Calculated properties

Within r2SCAN ΔSCF on HSE06 geometries, the mean line of the regular Si atoms inside the amorphous SiO2 in a stack of SiO2 on diamond(111) (remark: one small model of the interface) is found to have a core-level Si 2p binding energy (from the valence band maximum of diamond, calibrated to one measured line) of 103.65 eV.